DFT results

Compound, Space group, System, Method, Result
GaLuO3, "P6_3cm, #185", -, "HSE06 with spin-orbit coupling where it matters, over all directions", mean electron mass 0.37 m_e
In2CaP2, "P6_3/mmc, #194", (10-10) surface, r2SCAN+rVV10, work function 3.48 eV
Pd5Tb2Ge2, "P4/mmm, #123", -, DFT-r2SCAN, volume 17.7 Å³/atom
NiMo2P, "C2/m, #12", (110) surface, RPBE, adsorption energy of whole N2 in RPBE -0.45 eV
Hf4AlAs, I422, -, DFT-r2SCAN, shear modulus 89 GPa; Young's modulus 219 GPa
Ga2RhLa5, "Pbam, #55", -, revTPSS, density 6.83 g/cm³; states at Fermi level 0.88 per eV per atom
Zn12Mg3CaS16, "I-43m, #217", -, DFT-r2SCAN, energy of formation -1.16 eV/atom
Ga2Cu2TeSe3, "C2, #5", -, DFT-r2SCAN, density 5.67 g/cm³; energy above competing phases 14 meV/atom; cohesive energy 3.42 eV/atom
WTa8, "I4/mmm, #139", (100) surface, r2SCAN+rVV10, work function 3.93 eV
Ti6O, "P-31m, #162", -, DFT-r2SCAN, density 4.72 g/cm³; cohesive energy 5.30 eV/atom; states at Fermi level 0.624 per eV per atom
Ti3GeO8, "Cmmm, #65", (100) surface, DFT-r2SCAN, ionization energy 7.81 eV
Hf24GaGe15, Imm2, -, DFT-r2SCAN, bulk modulus 141 GPa
Ga3Sr3N5, "P-1, #2", (-111) surface, DFT-r2SCAN, surface energy 0.98 J/m2
Co3MnGe2, "P-3m1, #164", "neutral Co vacancy (V_Co), Co-rich limit", DFT-r2SCAN, defect formation energy 0.54 eV
PbCuF6, P-1, -, DFT-HSE06, computed band gap 2.77 eV
GaPd3, "I4/mmm, #139", -, DFT-r2SCAN, shear modulus 29 GPa; Young's modulus 84 GPa
MgSb4Se7, P-3m1, -, r2SCAN+rVV10, net moment 0.00 μB/atom
RuDy2Ge2, "C2/m, #12", -, DFT-r2SCAN, bulk modulus 106 GPa
SbO5P, "C2/c, #15", -, DFT-PBEsol, computed band gap 2.85 eV
Al3Co5, "Cmmm, #65", (010) surface, DFT-PBEsol, surface energy 2.39 J/m2
ReSbO6, "P2_1/m, #11", -, DFT-HSE06, computed least direct gap 3.02 eV
Bi2Ca3O, "Pbam, #55", (011) surface, DFT-r2SCAN, ionization energy 3.04 eV
CrIn20Au3Se32, "Fmm2, #42", -, r2SCAN+rVV10, energy of formation -0.60 eV/atom
NiFeSi, "Pnma, #62", (100) surface, DFT-r2SCAN, work function 4.16 eV